DFT results

* reaction AlH3(N(CH3)3)* → AlH2(N(CH3)3)* + H* on Al/Ir-terminated IrAl(110) precovered with 6.8 Cl per nm², supercell area of 1.02 nm²: r2SCAN+rVV10//rev-vdW-DF2 (remark: the same calculation in rev-vdW-DF2 missed its lab check on clean surfaces' barriers; the saddle has no imaginary mode on a rigid slab) transition-state energy relative to that on the clean surface, both referenced to the gas phase 0.45 eV
* CH3CH2I(ad) → C2H5(ad) + I(ad) on Cp/Ru(0001) (Cp precoverage 1.9 × 10¹⁴ cm⁻²), supercell area of 1.59 nm²: rev-vdW-DF2 (remark: this method missed its lab check on clean surfaces' barriers; the clean surface's cell may differ in width; further bonds break past the saddle) transition-state energy relative to that on the clean surface, both referenced to the gas phase 0.17 eV